Relaxed structures from a DFT study of these cases:
- H2 adsorbed on TiN(111), with a full layer of O in the places of the next N, and H on one O in three, carrying the product of O-H* + Ru(tmm)(CO)3 → O-Ru(CO)3(tmm·H)*
- the reaction Ru(CO)3(tmm·H)* + H2 → RuH(CO)3(tmm·H)* + H* (with that H on an atom that held the fragment) on TiN(111), with a full layer of O in the places of the next N, and H on one O in three, carrying the product of O-H* + Ru(tmm)(CO)3 → O-Ru(CO)3(tmm·H)*
- the reaction Ru(CO)3(tmm·H)* + H2 → RuH(CO)3* + tmm·H2 on TiN(111), with a full layer of O in the places of the next N, and H on one O in three, carrying the product of O-H* + Ru(tmm)(CO)3 → O-Ru(CO)3(tmm·H)*

They can include metastable forms and reference structures, such as a clean host or a free molecule. Learned potentials proposed many of the starting structures, and made any amorphous part.

A slab (C7H10N36O27RuTi48), relaxed in r2SCAN+rVV10 with the first 48 atoms held:
129
Lattice="10.3475 0 0 -5.1737 8.9612 0 0 0 30" pbc="T T F"
O 1.725 0 6
O 6.898 0 6
O -0.862 1.494 6
O 4.312 1.494 6
O 1.725 2.987 6
O 6.898 2.987 6
O -0.862 4.481 6
O 4.312 4.481 6
O -3.449 5.974 6
O 1.725 5.974 6
O -0.862 7.468 6
O 4.312 7.468 6
Ti 3.449 0 6.95
Ti 8.623 0 6.95
Ti 0.862 1.494 6.95
Ti 6.036 1.494 6.95
Ti -1.725 2.987 6.95
Ti 3.449 2.987 6.95
Ti 0.862 4.481 6.95
Ti 6.036 4.481 6.95
Ti -1.725 5.974 6.95
Ti 3.449 5.974 6.95
Ti -4.312 7.468 6.95
Ti 0.862 7.468 6.95
N 0 0 8.17
N 5.174 0 8.17
N 2.587 1.494 8.17
N 7.761 1.494 8.17
N 0 2.987 8.17
N 5.174 2.987 8.17
N -2.587 4.481 8.17
N 2.587 4.481 8.17
N 0 5.974 8.17
N 5.174 5.974 8.17
N -2.587 7.468 8.17
N 2.587 7.468 8.17
Ti 1.725 0 9.389
Ti 6.898 0 9.389
Ti -0.862 1.494 9.389
Ti 4.312 1.494 9.389
Ti 1.725 2.987 9.389
Ti 6.898 2.987 9.389
Ti -0.862 4.481 9.389
Ti 4.312 4.481 9.389
Ti -3.449 5.974 9.389
Ti 1.725 5.974 9.389
Ti -0.862 7.468 9.389
Ti 4.312 7.468 9.389
N 0.865 1.5 10.613
N 6.035 1.49 10.614
N -1.717 2.987 10.613
N 3.453 2.985 10.614
N 0.861 4.483 10.614
N 6.033 4.472 10.611
N -1.729 5.978 10.611
N 3.446 5.975 10.609
N -4.31 7.469 10.612
N 0.862 7.469 10.611
N -1.728 8.958 10.615
N 3.449 8.959 10.607
Ti -0.002 0.01 11.822
Ti 5.161 0.001 11.829
Ti 7.762 1.5 11.824
Ti 0.009 2.994 11.849
Ti 5.181 2.966 11.85
Ti -2.588 4.481 11.832
Ti 2.589 4.473 11.829
Ti -0.013 5.983 11.835
Ti 5.176 5.969 11.822
Ti 2.587 7.467 11.845
Ti 2.592 1.494 11.853
Ti -2.592 7.47 11.853
N 4.301 7.465 13.05
N 4.313 1.506 13.073
N 9.487 1.487 13.072
N 1.707 2.983 13.071
N 6.884 2.991 13.059
N -0.86 4.463 13.064
N 4.306 4.483 13.067
N -3.438 5.984 13.058
N 1.733 5.973 13.054
N -0.862 7.47 13.082
N -3.434 8.951 13.071
N 1.728 8.958 13.052
Ti 6.066 1.432 14.224
Ti 3.365 2.994 14.247
Ti 8.542 2.977 14.238
Ti 0.901 4.542 14.24
Ti 6.07 4.556 14.233
Ti -1.684 5.896 14.247
Ti 5.957 7.464 14.224
Ti 3.508 0.061 14.261
Ti 0.909 1.414 14.255
Ti 3.451 5.976 14.31
Ti 0.858 7.453 14.276
Ti 3.467 8.958 14.29
O 2.596 1.49 15.281
O 7.746 1.48 15.258
O 2.588 4.491 15.274
O 7.753 4.475 15.263
O -0.009 5.971 15.259
O 5.169 5.97 15.265
O 2.595 7.475 15.254
O 5.167 8.957 15.268
O -0.006 2.981 15.38
O 5.171 3.01 15.366
O -2.606 7.453 15.368
O 0.058 8.95 15.39
H -0.022 2.963 16.343
H 5.125 3.134 16.32
H -2.747 7.397 16.318
H 1.711 6.066 17.056
C 7.483 0.873 17.565
H 3.745 7.32 17.628
Ru 0.551 8.875 17.672
O 8.386 1.475 17.919
C 1.191 6.566 17.862
C -1.175 8.129 17.989
C 5.014 1.577 18.09
H 0.218 6.167 18.119
O -2.2 7.726 18.311
O 4.588 2.594 18.426
C 3.404 7.39 18.663
C 1.905 7.35 18.758
H 3.833 8.272 19.134
H 3.782 6.512 19.193
C 1.168 8.199 19.652
H 0.291 7.795 20.148
H 1.739 8.886 20.267

A slab (C7H12N36O27RuTi48), relaxed in r2SCAN+rVV10 with the first 48 atoms held:
131
Lattice="10.3475 0 0 -5.1737 8.9612 0 0 0 30" pbc="T T F"
O 1.725 0 6
O 6.898 0 6
O -0.862 1.494 6
O 4.312 1.494 6
O 1.725 2.987 6
O 6.898 2.987 6
O -0.862 4.481 6
O 4.312 4.481 6
O -3.449 5.974 6
O 1.725 5.974 6
O -0.862 7.468 6
O 4.312 7.468 6
Ti 3.449 0 6.95
Ti 8.623 0 6.95
Ti 0.862 1.494 6.95
Ti 6.036 1.494 6.95
Ti -1.725 2.987 6.95
Ti 3.449 2.987 6.95
Ti 0.862 4.481 6.95
Ti 6.036 4.481 6.95
Ti -1.725 5.974 6.95
Ti 3.449 5.974 6.95
Ti -4.312 7.468 6.95
Ti 0.862 7.468 6.95
N 0 0 8.17
N 5.174 0 8.17
N 2.587 1.494 8.17
N 7.761 1.494 8.17
N 0 2.987 8.17
N 5.174 2.987 8.17
N -2.587 4.481 8.17
N 2.587 4.481 8.17
N 0 5.974 8.17
N 5.174 5.974 8.17
N -2.587 7.468 8.17
N 2.587 7.468 8.17
Ti 1.725 0 9.389
Ti 6.898 0 9.389
Ti -0.862 1.494 9.389
Ti 4.312 1.494 9.389
Ti 1.725 2.987 9.389
Ti 6.898 2.987 9.389
Ti -0.862 4.481 9.389
Ti 4.312 4.481 9.389
Ti -3.449 5.974 9.389
Ti 1.725 5.974 9.389
Ti -0.862 7.468 9.389
Ti 4.312 7.468 9.389
N 0.86 1.497 10.613
N 6.034 1.496 10.611
N -1.719 2.988 10.612
N 3.454 2.987 10.614
N 0.863 4.478 10.612
N 6.033 4.476 10.614
N -1.727 5.978 10.614
N 3.448 5.975 10.612
N -4.31 7.466 10.612
N 0.865 7.467 10.61
N -1.728 8.956 10.612
N 3.447 8.958 10.609
Ti 10.346 0 11.831
Ti 2.585 1.492 11.838
Ti 7.763 1.496 11.828
Ti 0.004 2.995 11.848
Ti 5.178 2.98 11.849
Ti -2.587 4.48 11.84
Ti 2.591 4.477 11.839
Ti -0.002 5.975 11.832
Ti 5.173 5.968 11.838
Ti -2.597 7.468 11.848
Ti 2.587 7.467 11.847
Ti -0.004 8.959 11.829
N 1.726 8.954 13.05
N -0.86 1.496 13.066
N 4.314 1.507 13.065
N 1.71 2.983 13.069
N 6.883 2.991 13.066
N -0.856 4.465 13.067
N 4.312 4.479 13.078
N -3.441 5.982 13.069
N 1.729 5.978 13.06
N -0.868 7.467 13.068
N 4.303 7.463 13.059
N -3.44 8.947 13.067
Ti 3.5 0.068 14.249
Ti 0.9 1.419 14.246
Ti 6.073 1.429 14.229
Ti 8.538 2.976 14.245
Ti 0.899 4.545 14.246
Ti -1.68 5.903 14.244
Ti 5.958 7.465 14.243
Ti 8.628 0.017 14.253
Ti 3.366 2.993 14.254
Ti 6.068 4.554 14.255
Ti 3.454 5.962 14.282
Ti 0.842 7.468 14.259
O 2.586 1.488 15.267
O 7.763 1.488 15.269
O -2.586 4.479 15.27
O 2.581 4.48 15.271
O 0.009 5.977 15.267
O 5.173 5.976 15.283
O 0.002 8.954 15.271
O 5.164 8.95 15.261
O -0.004 2.979 15.381
O 5.175 2.978 15.386
O -2.581 7.466 15.384
O 2.571 7.497 15.358
H 5.219 2.88 16.344
H -0.027 2.959 16.344
H -2.555 7.465 16.345
H 4.073 5.24 17.234
H -1.89 3.834 17.51
Ru 2.461 7.778 17.537
C 9.173 0.015 17.627
C 6.664 0.418 17.67
C 0.716 6.921 17.727
O -0.442 0.84 17.921
O 6.074 1.374 17.903
C 3.345 5.626 17.936
H 2.409 5.087 17.997
O -0.317 6.584 18.07
H 5.749 6.691 18.147
H -1.609 3.574 18.152
C 3.751 6.51 18.927
C 5.218 6.796 19.095
H 5.412 7.779 19.522
C 2.754 7.25 19.648
H 5.62 6.05 19.784
H 1.867 6.73 19.991
H 3.103 8.016 20.332

A slab (C7H12N36O27RuTi48), relaxed in r2SCAN+rVV10 with the first 48 atoms held:
131
Lattice="10.3475 0 0 -5.1737 8.9612 0 0 0 30" pbc="T T F"
O 1.725 0 6
O 6.898 0 6
O -0.862 1.494 6
O 4.312 1.494 6
O 1.725 2.987 6
O 6.898 2.987 6
O -0.862 4.481 6
O 4.312 4.481 6
O -3.449 5.974 6
O 1.725 5.974 6
O -0.862 7.468 6
O 4.312 7.468 6
Ti 3.449 0 6.95
Ti 8.623 0 6.95
Ti 0.862 1.494 6.95
Ti 6.036 1.494 6.95
Ti -1.725 2.987 6.95
Ti 3.449 2.987 6.95
Ti 0.862 4.481 6.95
Ti 6.036 4.481 6.95
Ti -1.725 5.974 6.95
Ti 3.449 5.974 6.95
Ti -4.312 7.468 6.95
Ti 0.862 7.468 6.95
N 0 0 8.17
N 5.174 0 8.17
N 2.587 1.494 8.17
N 7.761 1.494 8.17
N 0 2.987 8.17
N 5.174 2.987 8.17
N -2.587 4.481 8.17
N 2.587 4.481 8.17
N 0 5.974 8.17
N 5.174 5.974 8.17
N -2.587 7.468 8.17
N 2.587 7.468 8.17
Ti 1.725 0 9.389
Ti 6.898 0 9.389
Ti -0.862 1.494 9.389
Ti 4.312 1.494 9.389
Ti 1.725 2.987 9.389
Ti 6.898 2.987 9.389
Ti -0.862 4.481 9.389
Ti 4.312 4.481 9.389
Ti -3.449 5.974 9.389
Ti 1.725 5.974 9.389
Ti -0.862 7.468 9.389
Ti 4.312 7.468 9.389
N 0.865 1.499 10.614
N 6.035 1.49 10.613
N -1.718 2.987 10.613
N 3.454 2.985 10.615
N 0.862 4.483 10.613
N 6.032 4.472 10.613
N -1.729 5.979 10.611
N 3.446 5.975 10.609
N -4.31 7.469 10.612
N 0.862 7.469 10.612
N -1.729 8.958 10.615
N 3.449 8.959 10.608
Ti -0.003 0.01 11.823
Ti 5.161 0.001 11.83
Ti 7.761 1.499 11.825
Ti 0.009 2.995 11.846
Ti -2.587 4.482 11.831
Ti 2.589 4.472 11.829
Ti -0.011 5.982 11.836
Ti 5.176 5.97 11.823
Ti 2.586 7.467 11.846
Ti 2.593 1.493 11.854
Ti 5.182 2.966 11.851
Ti -2.593 7.47 11.854
N 4.313 1.505 13.074
N 9.487 1.488 13.071
N 1.707 2.982 13.072
N 6.884 2.991 13.058
N -0.86 4.463 13.063
N 4.305 4.484 13.067
N -3.439 5.985 13.058
N 1.733 5.973 13.055
N -0.862 7.471 13.081
N 4.301 7.465 13.051
N -3.433 8.951 13.073
N 1.727 8.957 13.053
Ti 6.066 1.432 14.226
Ti 3.365 2.992 14.247
Ti 8.541 2.976 14.236
Ti 0.9 4.541 14.24
Ti 6.068 4.556 14.231
Ti -1.685 5.899 14.243
Ti 5.956 7.464 14.226
Ti 3.511 0.06 14.263
Ti 0.908 1.415 14.256
Ti 3.449 5.976 14.312
Ti 0.858 7.454 14.276
Ti 3.467 8.958 14.288
O 2.595 1.49 15.281
O 7.747 1.483 15.258
O 2.587 4.491 15.275
O 7.753 4.476 15.262
O -0.011 5.969 15.255
O 5.169 5.97 15.265
O 2.594 7.474 15.256
O 5.166 8.958 15.267
O -0.007 2.981 15.382
O 5.171 3.01 15.365
O -2.603 7.454 15.37
O 0.063 8.947 15.391
H -0.03 2.966 16.344
H 5.129 3.134 16.319
H -2.737 7.407 16.322
H 1.65 5.999 17.06
C 7.585 0.736 17.554
H -1.913 4.454 17.566
H 3.733 7.16 17.653
Ru 0.604 8.848 17.68
O 8.543 1.265 17.876
C 1.145 6.516 17.864
C -1.161 8.19 17.993
C 5.163 1.587 18.1
H 0.153 6.16 18.108
H -1.706 4.358 18.277
O -2.209 7.84 18.303
O 4.796 2.627 18.435
C 3.387 7.232 18.686
C 1.887 7.262 18.77
H 3.718 6.327 19.204
H 3.855 8.085 19.173
C 1.185 8.141 19.662
H 0.287 7.778 20.151
H 1.783 8.801 20.282

A slab (C7H10N36O27RuTi48), relaxed in r2SCAN+rVV10 with the first 48 atoms held:
129
Lattice="10.3475 0 0 -5.1737 8.9612 0 0 0 30" pbc="T T F"
O 1.725 0 6
O 6.898 0 6
O -0.862 1.494 6
O 4.312 1.494 6
O 1.725 2.987 6
O 6.898 2.987 6
O -0.862 4.481 6
O 4.312 4.481 6
O -3.449 5.974 6
O 1.725 5.974 6
O -0.862 7.468 6
O 4.312 7.468 6
Ti 3.449 0 6.95
Ti 8.623 0 6.95
Ti 0.862 1.494 6.95
Ti 6.036 1.494 6.95
Ti -1.725 2.987 6.95
Ti 3.449 2.987 6.95
Ti 0.862 4.481 6.95
Ti 6.036 4.481 6.95
Ti -1.725 5.974 6.95
Ti 3.449 5.974 6.95
Ti -4.312 7.468 6.95
Ti 0.862 7.468 6.95
N 0 0 8.17
N 5.174 0 8.17
N 2.587 1.494 8.17
N 7.761 1.494 8.17
N 0 2.987 8.17
N 5.174 2.987 8.17
N -2.587 4.481 8.17
N 2.587 4.481 8.17
N 0 5.974 8.17
N 5.174 5.974 8.17
N -2.587 7.468 8.17
N 2.587 7.468 8.17
Ti 1.725 0 9.389
Ti 6.898 0 9.389
Ti -0.862 1.494 9.389
Ti 4.312 1.494 9.389
Ti 1.725 2.987 9.389
Ti 6.898 2.987 9.389
Ti -0.862 4.481 9.389
Ti 4.312 4.481 9.389
Ti -3.449 5.974 9.389
Ti 1.725 5.974 9.389
Ti -0.862 7.468 9.389
Ti 4.312 7.468 9.389
N 0.865 1.499 10.614
N 6.035 1.49 10.613
N -1.718 2.987 10.613
N 3.454 2.985 10.615
N 0.862 4.483 10.613
N 6.033 4.472 10.613
N -1.729 5.979 10.611
N 3.446 5.975 10.609
N -4.31 7.469 10.612
N 0.862 7.469 10.612
N -1.729 8.957 10.615
N 3.448 8.959 10.608
Ti -0.003 0.01 11.823
Ti 5.16 0.001 11.829
Ti 7.761 1.499 11.825
Ti 0.009 2.995 11.847
Ti -2.587 4.482 11.832
Ti 2.589 4.472 11.829
Ti -0.011 5.982 11.837
Ti 5.176 5.969 11.822
Ti 2.586 7.467 11.846
Ti 2.593 1.493 11.853
Ti 5.182 2.966 11.851
Ti -2.593 7.47 11.855
N 4.313 1.505 13.073
N 9.486 1.488 13.071
N 1.707 2.982 13.071
N 6.884 2.991 13.059
N -0.86 4.463 13.064
N 4.306 4.483 13.067
N -3.438 5.985 13.058
N 1.733 5.974 13.055
N -0.862 7.47 13.081
N 4.301 7.465 13.051
N -3.434 8.951 13.072
N 1.727 8.957 13.053
Ti 6.066 1.431 14.225
Ti 3.365 2.993 14.247
Ti 8.541 2.978 14.237
Ti 0.901 4.542 14.241
Ti 6.07 4.557 14.234
Ti -1.685 5.897 14.246
Ti 5.956 7.465 14.225
Ti 3.509 0.06 14.261
Ti 0.909 1.415 14.254
Ti 3.45 5.976 14.311
Ti 0.857 7.455 14.276
Ti 3.467 8.958 14.29
O 2.595 1.49 15.281
O 7.747 1.48 15.258
O 2.588 4.491 15.275
O 7.753 4.475 15.263
O -0.009 5.97 15.258
O 5.169 5.97 15.265
O 2.595 7.474 15.255
O 5.167 8.958 15.268
O -0.006 2.98 15.38
O 5.171 3.01 15.366
O -2.605 7.454 15.368
O 0.059 8.95 15.39
H -0.025 2.958 16.343
H 5.123 3.134 16.319
H -2.74 7.401 16.32
H 1.688 6.05 17.06
C 7.517 0.837 17.565
H 3.739 7.27 17.637
Ru 0.57 8.871 17.68
O 8.436 1.42 17.908
C 1.174 6.554 17.866
C -1.169 8.15 17.989
C 5.062 1.585 18.1
H 0.195 6.168 18.12
O -2.203 7.762 18.304
O 4.652 2.608 18.435
C 3.398 7.343 18.672
C 1.898 7.325 18.766
H 3.84 8.217 19.145
H 3.762 6.457 19.199
C 1.175 8.183 19.661
H 0.29 7.794 20.154
H 1.756 8.861 20.278

A slab (C7H10N36O27RuTi48), relaxed in r2SCAN+rVV10 with the first 48 atoms held:
129
Lattice="10.3475 0 0 -5.1737 8.9612 0 0 0 30" pbc="T T F"
O 1.725 0 6
O 6.898 0 6
O -0.862 1.494 6
O 4.312 1.494 6
O 1.725 2.987 6
O 6.898 2.987 6
O -0.862 4.481 6
O 4.312 4.481 6
O -3.449 5.974 6
O 1.725 5.974 6
O -0.862 7.468 6
O 4.312 7.468 6
Ti 3.449 0 6.95
Ti 8.623 0 6.95
Ti 0.862 1.494 6.95
Ti 6.036 1.494 6.95
Ti -1.725 2.987 6.95
Ti 3.449 2.987 6.95
Ti 0.862 4.481 6.95
Ti 6.036 4.481 6.95
Ti -1.725 5.974 6.95
Ti 3.449 5.974 6.95
Ti -4.312 7.468 6.95
Ti 0.862 7.468 6.95
N 0 0 8.17
N 5.174 0 8.17
N 2.587 1.494 8.17
N 7.761 1.494 8.17
N 0 2.987 8.17
N 5.174 2.987 8.17
N -2.587 4.481 8.17
N 2.587 4.481 8.17
N 0 5.974 8.17
N 5.174 5.974 8.17
N -2.587 7.468 8.17
N 2.587 7.468 8.17
Ti 1.725 0 9.389
Ti 6.898 0 9.389
Ti -0.862 1.494 9.389
Ti 4.312 1.494 9.389
Ti 1.725 2.987 9.389
Ti 6.898 2.987 9.389
Ti -0.862 4.481 9.389
Ti 4.312 4.481 9.389
Ti -3.449 5.974 9.389
Ti 1.725 5.974 9.389
Ti -0.862 7.468 9.389
Ti 4.312 7.468 9.389
N 0.86 1.501 10.611
N 6.037 1.492 10.609
N -1.72 2.99 10.611
N 3.454 2.986 10.612
N 0.864 4.483 10.614
N 6.035 4.475 10.611
N -1.729 5.979 10.612
N 3.45 5.973 10.612
N 0.865 7.466 10.61
N 6.034 7.467 10.614
N -1.73 8.959 10.611
N 3.449 8.958 10.61
Ti 0.005 0.008 11.827
Ti 5.166 -0.001 11.818
Ti 2.583 1.495 11.841
Ti 7.764 1.5 11.818
Ti 0 3 11.837
Ti 5.181 2.976 11.833
Ti -2.586 4.484 11.841
Ti 2.593 4.47 11.829
Ti -0.011 5.975 11.828
Ti 5.18 5.964 11.83
Ti -2.598 7.474 11.837
Ti 2.589 7.463 11.84
N 4.315 1.508 13.056
N 9.486 1.488 13.066
N 1.713 2.986 13.069
N 6.882 2.99 13.056
N -0.855 4.47 13.063
N 4.308 4.486 13.072
N -3.443 5.983 13.069
N 1.729 5.979 13.062
N -0.859 7.464 13.068
N 4.303 7.465 13.061
N -3.444 8.949 13.063
N 1.729 8.951 13.053
Ti 3.488 0.059 14.234
Ti 6.066 1.442 14.232
Ti 8.552 2.981 14.232
Ti 0.895 4.539 14.246
Ti 5.968 7.468 14.245
Ti 8.628 0.014 14.315
Ti 0.904 1.428 14.256
Ti 3.392 2.993 14.266
Ti 6.059 4.532 14.268
Ti -1.69 5.904 14.256
Ti 3.452 5.97 14.334
Ti 0.848 7.471 14.323
O 2.59 1.496 15.244
O 7.763 1.487 15.24
O 7.755 4.477 15.246
O 2.586 7.468 15.239
O 0 8.956 15.242
O 10.338 0.004 15.256
O 2.591 4.484 15.253
O -0.001 5.983 15.255
O 5.168 5.971 15.254
O -0.011 2.989 15.376
O 5.184 2.967 15.371
O -2.584 7.478 15.38
H -0.132 3.01 16.336
H -2.555 7.578 16.341
H 5.284 2.788 16.369
H 2.288 8.373 17.507
O 3.301 0.242 17.83
O -1.746 3.118 17.781
C 4.238 0.884 18.029
C 7.57 2.644 17.992
H 0.661 7.991 18.243
C 1.546 8.615 18.258
Ru 5.891 1.8 18.39
H 9.175 0.546 18.792
C 5.1 3.418 18.935
O 4.618 4.394 19.308
C 7.141 0.262 19.462
C 8.602 0.496 19.718
H 8.78 1.398 20.303
H 3.807 8.604 20.288
C 6.161 0.745 20.362
H 5.228 0.211 20.487
H 6.488 1.322 21.218

A slab (C7H12N36O27RuTi48), relaxed in r2SCAN+rVV10 with the first 48 atoms held:
131
Lattice="10.3475 0 0 -5.1737 8.9612 0 0 0 30" pbc="T T F"
O 1.725 0 6
O 6.898 0 6
O -0.862 1.494 6
O 4.312 1.494 6
O 1.725 2.987 6
O 6.898 2.987 6
O -0.862 4.481 6
O 4.312 4.481 6
O -3.449 5.974 6
O 1.725 5.974 6
O -0.862 7.468 6
O 4.312 7.468 6
Ti 3.449 0 6.95
Ti 8.623 0 6.95
Ti 0.862 1.494 6.95
Ti 6.036 1.494 6.95
Ti -1.725 2.987 6.95
Ti 3.449 2.987 6.95
Ti 0.862 4.481 6.95
Ti 6.036 4.481 6.95
Ti -1.725 5.974 6.95
Ti 3.449 5.974 6.95
Ti -4.312 7.468 6.95
Ti 0.862 7.468 6.95
N 0 0 8.17
N 5.174 0 8.17
N 2.587 1.494 8.17
N 7.761 1.494 8.17
N 0 2.987 8.17
N 5.174 2.987 8.17
N -2.587 4.481 8.17
N 2.587 4.481 8.17
N 0 5.974 8.17
N 5.174 5.974 8.17
N -2.587 7.468 8.17
N 2.587 7.468 8.17
Ti 1.725 0 9.389
Ti 6.898 0 9.389
Ti -0.862 1.494 9.389
Ti 4.312 1.494 9.389
Ti 1.725 2.987 9.389
Ti 6.898 2.987 9.389
Ti -0.862 4.481 9.389
Ti 4.312 4.481 9.389
Ti -3.449 5.974 9.389
Ti 1.725 5.974 9.389
Ti -0.862 7.468 9.389
Ti 4.312 7.468 9.389
N 0.862 1.501 10.613
N 6.035 1.49 10.611
N -1.718 2.988 10.613
N 3.451 2.989 10.616
N 0.861 4.482 10.612
N 6.033 4.474 10.612
N -1.73 5.975 10.613
N 3.449 5.976 10.61
N -4.311 7.467 10.614
N 0.863 7.469 10.612
N -1.728 8.957 10.613
N 3.453 8.959 10.61
Ti 0.012 0.009 11.831
Ti 5.161 0.002 11.83
Ti 2.59 1.49 11.846
Ti 7.76 1.495 11.827
Ti 0.007 2.998 11.841
Ti 5.181 2.969 11.844
Ti 2.585 4.482 11.84
Ti 7.756 4.474 11.847
Ti -0.01 5.982 11.838
Ti 5.179 5.964 11.824
Ti 2.586 7.471 11.845
Ti -2.589 7.47 11.854
N 4.312 1.503 13.069
N 9.48 1.489 13.074
N 1.706 2.98 13.071
N 6.889 3 13.053
N -0.855 4.466 13.07
N 4.312 4.481 13.073
N -3.439 5.987 13.068
N 1.74 5.966 13.051
N -0.862 7.47 13.078
N 4.3 7.464 13.059
N -3.452 8.949 13.059
N 1.729 8.956 13.056
Ti 3.426 0.054 14.209
Ti 6.1 1.487 14.188
Ti 3.369 2.983 14.247
Ti 8.542 2.978 14.247
Ti 6.067 4.556 14.25
Ti 0.881 7.397 14.232
Ti 5.957 7.463 14.239
Ti 8.626 0.007 14.317
Ti 0.901 1.422 14.256
Ti 0.896 4.542 14.255
Ti -1.682 5.903 14.255
Ti 3.448 5.964 14.323
O 10.337 0 15.27
O 2.59 1.491 15.278
O 7.755 1.479 15.27
O 2.592 4.478 15.269
O 7.757 4.475 15.267
O -0.002 5.977 15.276
O 5.167 5.971 15.268
O 2.592 7.473 15.252
O -0.008 2.982 15.386
O 5.177 2.987 15.373
O -2.596 7.469 15.391
O 0.014 8.956 15.363
H 5.295 0.076 16.329
H -0.042 2.975 16.348
H 5.186 2.957 16.338
H -2.652 7.493 16.352
H 1.69 7.526 17.15
H 5.155 1.481 17.573
O 8.248 2.323 18.092
C 1.159 7.63 18.09
H 3.703 8.377 18.097
H 0.273 7.011 18.181
C 7.357 1.68 18.397
O -2.251 8.549 18.579
C -1.202 8.95 18.793
Ru 5.745 0.731 18.889
C 3.419 8.077 19.107
C 1.931 7.914 19.248
H 3.874 7.099 19.29
H 3.831 8.778 19.833
C 5.259 2.131 20.067
C 1.287 8.152 20.472
H 0.358 7.649 20.707
O 4.953 2.947 20.81
H 1.874 8.481 21.32

A slab (C7H12N36O27RuTi48), relaxed in r2SCAN+rVV10 with the first 48 atoms held:
131
Lattice="10.3475 0 0 -5.1737 8.9612 0 0 0 30" pbc="T T F"
O 1.725 0 6
O 6.898 0 6
O -0.862 1.494 6
O 4.312 1.494 6
O 1.725 2.987 6
O 6.898 2.987 6
O -0.862 4.481 6
O 4.312 4.481 6
O -3.449 5.974 6
O 1.725 5.974 6
O -0.862 7.468 6
O 4.312 7.468 6
Ti 3.449 0 6.95
Ti 8.623 0 6.95
Ti 0.862 1.494 6.95
Ti 6.036 1.494 6.95
Ti -1.725 2.987 6.95
Ti 3.449 2.987 6.95
Ti 0.862 4.481 6.95
Ti 6.036 4.481 6.95
Ti -1.725 5.974 6.95
Ti 3.449 5.974 6.95
Ti -4.312 7.468 6.95
Ti 0.862 7.468 6.95
N 0 0 8.17
N 5.174 0 8.17
N 2.587 1.494 8.17
N 7.761 1.494 8.17
N 0 2.987 8.17
N 5.174 2.987 8.17
N -2.587 4.481 8.17
N 2.587 4.481 8.17
N 0 5.974 8.17
N 5.174 5.974 8.17
N -2.587 7.468 8.17
N 2.587 7.468 8.17
Ti 1.725 0 9.389
Ti 6.898 0 9.389
Ti -0.862 1.494 9.389
Ti 4.312 1.494 9.389
Ti 1.725 2.987 9.389
Ti 6.898 2.987 9.389
Ti -0.862 4.481 9.389
Ti 4.312 4.481 9.389
Ti -3.449 5.974 9.389
Ti 1.725 5.974 9.389
Ti -0.862 7.468 9.389
Ti 4.312 7.468 9.389
N 0.865 1.5 10.614
N 6.035 1.49 10.613
N -1.718 2.986 10.613
N 3.454 2.985 10.615
N 0.862 4.483 10.613
N 6.033 4.472 10.612
N -1.729 5.978 10.611
N 3.446 5.975 10.609
N -4.31 7.469 10.612
N 0.862 7.468 10.612
N -1.729 8.957 10.615
N 3.448 8.959 10.608
Ti -0.003 0.01 11.823
Ti 5.16 0.001 11.829
Ti 7.762 1.499 11.826
Ti 0.009 2.995 11.848
Ti -2.587 4.481 11.832
Ti 2.589 4.472 11.83
Ti -0.011 5.982 11.837
Ti 5.176 5.969 11.82
Ti 2.585 7.468 11.846
Ti 2.594 1.493 11.854
Ti 5.182 2.966 11.851
Ti -2.592 7.47 11.854
N 4.301 7.465 13.05
N 4.313 1.505 13.074
N 9.486 1.488 13.072
N 1.708 2.983 13.073
N 6.884 2.99 13.059
N -0.859 4.463 13.065
N 4.306 4.483 13.068
N -3.438 5.984 13.057
N 1.732 5.974 13.055
N -0.862 7.47 13.081
N -3.435 8.951 13.071
N 1.727 8.957 13.053
Ti 6.065 1.432 14.222
Ti 8.54 2.978 14.239
Ti 0.902 4.544 14.244
Ti 6.07 4.555 14.229
Ti -1.684 5.896 14.246
Ti 5.956 7.464 14.221
Ti 3.505 0.06 14.259
Ti 0.908 1.416 14.254
Ti 3.365 2.993 14.252
Ti 3.451 5.975 14.306
Ti 0.857 7.453 14.275
Ti 3.466 8.959 14.294
O 2.594 1.49 15.282
O 7.749 1.477 15.26
O 2.59 4.492 15.276
O 7.753 4.475 15.263
O -0.008 5.972 15.264
O 5.171 5.971 15.265
O 2.596 7.476 15.251
O 5.167 8.957 15.269
O -0.006 2.981 15.381
O 5.176 3.008 15.371
O -2.608 7.451 15.366
O 0.049 8.95 15.389
H -0.025 2.971 16.343
H 5.153 3.141 16.325
H -2.755 7.378 16.315
H 1.813 6.168 17.057
H 5.811 5.133 17.498
C 7.284 1.068 17.591
H 3.749 7.59 17.598
Ru 0.455 8.9 17.656
C 1.267 6.635 17.864
O 8.105 1.767 17.965
C -1.189 7.994 17.977
C 4.732 1.515 18.077
H 6.029 4.758 18.105
H 0.327 6.17 18.133
O -2.174 7.508 18.313
O 4.177 2.457 18.433
C 3.412 7.647 18.635
C 1.921 7.486 18.743
H 3.77 8.569 19.09
H 3.866 6.812 19.174
C 1.124 8.279 19.639
H 0.287 7.808 20.143
H 6.816 0.05 20.249
